{"formula": "acidic hydrolysis of GeF3-OSiH3 (model cluster for the oxide of SiGe) at its Ge–O bond using H3O⁺ in aqueous medium", "case": "3 extra explicit H2O, [etchant] = 1 M, associative pathway", "xc": "ωB97M-V/SMD//B3LYP-D4", "remark": "this method missed its lab check", "free-energy difference at 25 °C (fifth transition state, with Ge–O cleavage, minus separated reactants) [kJ mol⁻¹]": 42.2, "free energy of the product complex with respect to the isolated reactants at 25 °C [kJ mol⁻¹]": -4.6}
{"formula": "the aqueous cleavage of the Si-N bond of Si(NH2)3-N(CH3)SiH3 (a cluster model of SiCN) by HF with H3O⁺", "case": "3 further explicit waters, etchant at 1 mol/L, its parts already together, associative path", "xc": "ωB97M-V/C-PCM//B3LYP-D4", "remark": "this method missed its lab check; in ωB97M-V/SMD it lies below a neighboring minimum, so is no barrier from that side", "ΔG (separated reactants → TS5, H transfer, T = 25 °C) [kJ mol⁻¹]": -122.2}
{"formula": "aqueous reaction of the OH⁻ ion with GeF3-NHGe(OH)3 (a model cluster for the oxidised surface of germanium nitride) that breaks the Ge–N bond", "case": "3 extra explicit H2O, [etchant] = 1 M, associative pathway", "xc": "ωB97M-V/SMD//B3LYP-D4", "remark": "this method missed its lab check", "free-energy difference at 25 °C (fifth transition state, with Ge–N cleavage, minus separated reactants) [kJ mol⁻¹]": -104.1, "free energy of the product complex with respect to the isolated reactants at 25 °C [kJ mol⁻¹]": -120.5}
{"formula": "HF2⁻ attack on a SiH2(OH)-SnH3 cluster representing SiGeSn with Si–Sn bond rupture in aqueous medium", "case": "3 extra explicit H2O, [etchant] = 1 M, associative pathway", "xc": "r²SCAN-D4/SMD//B3LYP-D4", "remark": "this method missed its lab check", "TS5 Gibbs energy minus the sum of the isolated reactant Gibbs energies (2 H transfers, T = 25 °C) [kJ mol⁻¹]": -6.2, "free energy of the product complex with respect to the isolated reactants at 25 °C [kJ mol⁻¹]": -82.1}